Calculated properties

Calculations on the reaction AlH2(N(CH3)2)* → AlH(N(CH3)2)* + H* on Al-terminated θ-CuAl2(001) with harmonic transition-state theory on optB88-vdW//rev-vdW-DF2 (remark: the same calculation in rev-vdW-DF2 missed its lab check on barriers) yield a decadic logarithm of the forward rate coefficient in s⁻¹ at 200 °C of 4.7, a decadic logarithm of the forward rate coefficient in s⁻¹ at 300 °C of 6.2, a decadic logarithm of the forward rate coefficient in s⁻¹ at 400 °C of 7.2, a log10 of the reverse rate coefficient in s⁻¹ per surface site at 300 °C, for unit coverages of the reacting species of 6.8 and a log10 of the reactive uptake coefficient per gas-surface collision at T = 300 °C of 0.0.